LaIr4In6 (I-42m) by r2SCAN → reflectance (450 nm) 40 %, reflectance (550 nm) 44 %, reflectance (633 nm) 47 %, reflectance (650 nm) 47 %
La₁₂Ni₆Sb (#204) by r2SCAN → reflectance (450 nm) 50 %, reflectance (550 nm) 53 %, reflectance (633 nm) 54 %, reflectance (650 nm) 55 %
LaPd₂Al₂ (#129) by r2SCAN → reflectance (450 nm) 49 %, reflectance (550 nm) 59 %, reflectance (633 nm) 66 %, reflectance (650 nm) 67 %
ScZrMn₄ (#216) by r2SCAN → reflectance (450 nm) 52 %, reflectance (550 nm) 52 %, reflectance (633 nm) 56 %, reflectance (650 nm) 56 %
MgAg₄Ga₂ (#139) by r2SCAN → reflectance (450 nm) 81 %, reflectance (550 nm) 82 %, reflectance (633 nm) 80 %, reflectance (650 nm) 81 %
TaW4 (I4/m) by r2SCAN → reflectance (450 nm) 51 %, reflectance (550 nm) 53 %, reflectance (633 nm) 58 %, reflectance (650 nm) 59 %
Ti₃Pt₃Al₂ (#193) by r2SCAN → reflectance (450 nm) 54 %, reflectance (550 nm) 54 %, reflectance (633 nm) 57 %, reflectance (650 nm) 57 %
Ag₂AuZn₈ (#12) by r2SCAN → reflectance (450 nm) 76 %, reflectance (550 nm) 74 %, reflectance (633 nm) 73 %, reflectance (650 nm) 73 %
CaNi₄Bi₁₂ (#204) by r2SCAN+rVV10 → reflectance (450 nm) 58 %, reflectance (550 nm) 62 %, reflectance (633 nm) 63 %, reflectance (650 nm) 64 %
Nb₂RhGa (#47) by r2SCAN → reflectance (450 nm) 57 %, reflectance (550 nm) 55 %, reflectance (633 nm) 58 %, reflectance (650 nm) 58 %
TiCuGe (#62) by r2SCAN → reflectance (450 nm) 46 %, reflectance (550 nm) 48 %, reflectance (633 nm) 50 %, reflectance (650 nm) 51 %
Zr₆AgO (#2) by r2SCAN → reflectance (450 nm) 54 %, reflectance (550 nm) 54 %, reflectance (633 nm) 55 %, reflectance (650 nm) 56 %
Ta₃NbC₂As₂ (#156) by r2SCAN → reflectance (450 nm) 46 %, reflectance (550 nm) 52 %, reflectance (633 nm) 55 %, reflectance (650 nm) 55 %
CoIrCuSi (#216) by r2SCAN → reflectance (450 nm) 47 %, reflectance (550 nm) 54 %, reflectance (633 nm) 58 %, reflectance (650 nm) 60 %
MgNbMn₄ (#216) by r2SCAN → reflectance (450 nm) 58 %, reflectance (550 nm) 61 %, reflectance (633 nm) 64 %, reflectance (650 nm) 64 %
W₂Ga₃Al₄ (#12) by r2SCAN → reflectance (450 nm) 51 %, reflectance (550 nm) 49 %, reflectance (633 nm) 48 %, reflectance (650 nm) 48 %
LaTiGe (I4/mmm) by r2SCAN → reflectance (450 nm) 44 %, reflectance (550 nm) 44 %, reflectance (633 nm) 47 %, reflectance (650 nm) 47 %
Mg₄In₅Sn₂ (#10) by r2SCAN → reflectance (450 nm) 76 %, reflectance (550 nm) 83 %, reflectance (633 nm) 86 %, reflectance (650 nm) 86 %
Ca₂TaIr₄Ge₃ (#115) by r2SCAN → reflectance (450 nm) 45 %, reflectance (550 nm) 45 %, reflectance (633 nm) 54 %, reflectance (650 nm) 55 %
Y₂NiPt₄Ga₃ (#115) by r2SCAN → reflectance (450 nm) 49 %, reflectance (550 nm) 57 %, reflectance (633 nm) 60 %, reflectance (650 nm) 60 %
ScNi₂Ir (#123) by r2SCAN → reflectance (450 nm) 59 %, reflectance (550 nm) 61 %, reflectance (633 nm) 56 %, reflectance (650 nm) 55 %
Zr₄CSb₂N (#164) by r2SCAN → reflectance (450 nm) 48 %, reflectance (550 nm) 48 %, reflectance (633 nm) 54 %, reflectance (650 nm) 55 %
Au₃Sb (#221) by r2SCAN → reflectance (450 nm) 67 %, reflectance (550 nm) 65 %, reflectance (633 nm) 68 %, reflectance (650 nm) 68 %
Mg₂PdSi (#160) by r2SCAN → reflectance (450 nm) 49 %, reflectance (550 nm) 41 %, reflectance (633 nm) 46 %, reflectance (650 nm) 48 %
Zr₃Ni₂Cu₄ (#189) by r2SCAN → reflectance (450 nm) 56 %, reflectance (550 nm) 52 %, reflectance (633 nm) 51 %, reflectance (650 nm) 51 %
Ba₃Pt₃Zn (#63) by r2SCAN → reflectance (450 nm) 40 %, reflectance (550 nm) 43 %, reflectance (633 nm) 41 %, reflectance (650 nm) 42 %
Eu₂Pt₂O₇ pyrochlore by r2SCAN → reflectance (450 nm) 28 %, reflectance (550 nm) 24 %, reflectance (633 nm) 22 %, reflectance (650 nm) 22 %
Sr₂CaPd₄Sn₃ (#115) by r2SCAN → reflectance (450 nm) 40 %, reflectance (550 nm) 48 %, reflectance (633 nm) 60 %, reflectance (650 nm) 60 %
Pt₄Zn₅Ga₂ (#10) by r2SCAN → reflectance (450 nm) 48 %, reflectance (550 nm) 52 %, reflectance (633 nm) 58 %, reflectance (650 nm) 59 %
La₃Au₂N (#63) by r2SCAN → reflectance (450 nm) 23 %, reflectance (550 nm) 44 %, reflectance (633 nm) 53 %, reflectance (650 nm) 54 %
Mg₇Au₂Ga (#156) by r2SCAN → reflectance (450 nm) 70 %, reflectance (550 nm) 68 %, reflectance (633 nm) 60 %, reflectance (650 nm) 58 %
La₂Cu₃Zn₅ (#115) by r2SCAN → reflectance (450 nm) 59 %, reflectance (550 nm) 63 %, reflectance (633 nm) 68 %, reflectance (650 nm) 68 %